Crystal	Space group	System	Theory	Remark	Result
stannite AZTS	-	-	DFT (r2SCAN)	-	G-modulus 18 GPa; elastic modulus (E) 49 GPa
CoSn8	P-62m	-	DFT (r2SCAN)	-	crystal density 7.38 g cm⁻³; energy relative to competing phases 177 meV per atom; crystal binding energy relative to isolated atoms 3.25 eV atom⁻¹; Fermi-level density of states 0.53 per eV per atom
Ba2PtB10	Pbam	-	DFT (r2SCAN)	-	E_form -0.43 eV atom⁻¹
potassium tetrachloroplumbate(II) (K2PbCl4)	Pbam	-	DFT (r2SCAN)	-	incompressibility 19 GPa
Ba2SiTe4	P2_1/m	-	the RPA on the volume (on r²SCAN's orbitals)	-	V_0 (RPA) 37.07 Å^3/atom
In3GaO6	Ia-3	-	hybrid DFT (HSE06)	-	calculated bandgap 2.75 eV
VNiAl	P4mm	-	DFT (r2SCAN)	the magnetic order is undecided	magnetization M 0.24 μ_B/atom
double perovskite Ba2MnWO6	Fm-3m	-	r²SCAN+U	-	crystal density 7.28 g cm⁻³; energy relative to competing phases -59 meV per atom
Ca3BN3	P4/mmm	-	AFQMC on cohesion (against r²SCAN)	-	cohesive energy correction ΔE_coh from AFQMC -0.20 eV atom⁻¹
Ag6ZnAl	P-6m2	compare: mixture	PBEsol against the same mixture relaxed again	-	ΔE vs. competing-phase mixture (PBEsol) 22 meV per atom
SrAlSi5O2N7	P1	-	r²SCAN+rVV10	-	calculated bandgap 3.93 eV
Co2GeSi	P2_1	-	DFT (r2SCAN)	-	E_form -0.22 eV atom⁻¹